Compound & Symmetry & System & Method & Remark & Ionization potential [eV] \\
\hline
NaZnAsO4 & I-4 & (100)-oriented surface, slab thickness = 7.7 Å & r2SCAN meta-GGA & - & 7.39 \\
ordered GaSe0.5S0.5 & R3m & nanosheet, thickness of 3 layers & DFT-LDA & doubtful & 5.29 \\